Task: estimate the HSE06-D3(BJ)//r2SCAN+rVV10 result for the reaction N-H* + MoO2Cl2 → N-MoO2Cl* + HCl at a full inhibitor layer of butylamine (bound by BuNH2 → C4H11N*; 1.7 per nm²), less one molecule per cell, on amorphous Si3N4 film surface with NH2 and NH site densities of 4.3 and 4.3 nm⁻², respectively (1.16 nm² cell) (remark: not checked against measurements; from a constrained structure, not a true saddle; its edge-sharing tetrahedra may be unusually reactive; one patch of a glass that a learned potential made; the products lie above the transition state; the slab has a lower form).
Answer: energy of the transition state with respect to the separated reactants -1.34 eV

Task: estimate the r2SCAN+rVV10 result for the reaction O-H* + HfCl4 → O-HfCl3* + HCl at a full inhibitor layer of dichlorodimethylsilane (bound by SiMe2Cl2 + H* → SiC2H6Cl* + HCl; 2.8 per nm²), less one molecule per cell, on amorphous SiO2 with 4.1×10¹⁴ OH/cm² (1.45 nm² cell) (remark: not checked against measurements; one patch of a glass that a learned potential made; the slab has a lower form).
Answer: energy of the transition state with respect to the separated reactants -0.19 eV, Ea from the adsorbed state 0.71 eV, ETS(inhibited) − ETS(uninhibited), each at its best site 0.54 eV, E(adsorbed products) − E(separated reactants) -0.33 eV and energy of the separated products relative to the separated reactants -0.22 eV

Q: What does rev-vdW-DF2//r2SCAN+rVV10 give for the reaction [C7H5O]* + Hf(NMe2)4 → NMe2* + [C7H5O]Hf(NMe2)3* (Hf(NMe2)4 = tetrakis(dimethylamido)hafnium) at a full inhibitor layer of benzaldehyde (bound by benzaldehyde → C7H5O* + ½ H2; 2.5 per nm²) on clean (0001) facet of Ru (1.57 nm² cell) (remark: not checked against measurements; from a constrained structure, not a true saddle)?
A: The energy of the transition state with respect to the separated reactants is 1.68 eV and the Ea from the adsorbed state is 2.46 eV.

Task: estimate the r2SCAN+rVV10 result for the reaction MoCl5 → MoCl4* + Cl* at a full inhibitor layer of (dimethylamino)dimethyl(octyl)silane (bound by SiMe2(nOct)(NMe2) → SiC11H26N* + CH3*; 1.3 per nm²), less one molecule per cell, on clean (110) facet of W (1.48 nm² cell) (remark: not checked against measurements; from a constrained structure, not a true saddle; other bonds change too; the inhibitors move aside, over an unknown barrier).
Answer: energy of the transition state with respect to the separated reactants -6.39 eV, Ea from the adsorbed state 0.46 eV and ETS(inhibited) − ETS(uninhibited), each at its best site 0.37 eV